1. Ga4S7Sr [No. 31], at 300 K: r2SCAN phonon thermal conductivity (κph) 1.0 W/m·K, kL (no isotope scattering) 1.0 W/m·K, lattice thermal conductivity at a grain size of 100 nm 0.82 W/m·K, phonon thermal diffusivity 0.64 mm²/s, volumetric specific heat at constant volume 1.60 MJ/(m³ K), heat-capacity-weighted relative anharmonic linewidth (% of phonon frequency) 2.9
2. AsO5ScSr [No. 15], at 300 K: r2SCAN κL along a 3.0 W/m·K, lattice thermal conductivity along the b axis 2.4 W/m·K, lattice thermal conductivity along [001] 2.5 W/m·K
3. Al3BC3 [No. 185], at 300 K: r2SCAN phonon thermal conductivity (κph) 47 W/m·K, kL (no isotope scattering) 48 W/m·K, lattice thermal conductivity at a grain size of 100 nm 16 W/m·K, phonon thermal diffusivity 21 mm²/s, volumetric specific heat at constant volume 2.22 MJ/(m³ K), heat-capacity-weighted relative anharmonic linewidth (% of phonon frequency) 0.81
4. Cs2Pd3Se4 [No. 69], at 300 K: r2SCAN+rVV10 κL along a 2.7 W/m·K, lattice thermal conductivity along the b axis 2.6 W/m·K, lattice thermal conductivity along [001] 0.53 W/m·K
5. BGaMg2O5 [No. 55], at 600 K: r2SCAN phonon thermal conductivity (κph) 5.8 W/m·K, kL (no isotope scattering) 6.0 W/m·K, lattice thermal conductivity at a grain size of 100 nm 4.9 W/m·K, phonon thermal diffusivity 1.5 mm²/s, volumetric specific heat at constant volume 3.89 MJ/(m³ K), heat-capacity-weighted relative anharmonic linewidth (% of phonon frequency) 3.2
6. M-NbNdO4, at 600 K: r2SCAN κL along a 2.2 W/m·K, lattice thermal conductivity along the b axis 1.8 W/m·K, lattice thermal conductivity along [001] 2.3 W/m·K
7. BiInPt2Ti2 [No. 122], at 600 K: r2SCAN phonon thermal conductivity (κph) 4.0 W/m·K, kL (no isotope scattering) 4.0 W/m·K, lattice thermal conductivity at a grain size of 100 nm 2.4 W/m·K, phonon thermal diffusivity 2.0 mm²/s, volumetric specific heat at constant volume 1.99 MJ/(m³ K), heat-capacity-weighted relative anharmonic linewidth (% of phonon frequency) 1.5
8. La4N2S3 [No. 58], at 300 K: r2SCAN κL along a 2.1 W/m·K, lattice thermal conductivity along the b axis 2.3 W/m·K, lattice thermal conductivity along [001] 6.1 W/m·K
9. Ca3O12Te2Zn3 garnet, at 300 K: r2SCAN phonon thermal conductivity (κph) 4.2 W/m·K, kL (no isotope scattering) 4.5 W/m·K, lattice thermal conductivity at a grain size of 100 nm 2.6 W/m·K, phonon thermal diffusivity 1.7 mm²/s, volumetric specific heat at constant volume 2.55 MJ/(m³ K), heat-capacity-weighted relative anharmonic linewidth (% of phonon frequency) 2.1
10. CaIrO3 [No. 62], at 600 K: r2SCAN κL along a 4.4 W/m·K, lattice thermal conductivity along the b axis 4.1 W/m·K, lattice thermal conductivity along [001] 3.5 W/m·K
11. BaFS2Sc [No. 123], at 300 K: r2SCAN κL along a 4.3 W/m·K, lattice thermal conductivity along the b axis 4.3 W/m·K, lattice thermal conductivity along [001] 5.3 W/m·K
12. AlGa2MnS6 [No. 15], at 600 K: r2SCAN κL along a 2.1 W/m·K, lattice thermal conductivity along the b axis 2.2 W/m·K, lattice thermal conductivity along [001] 2.6 W/m·K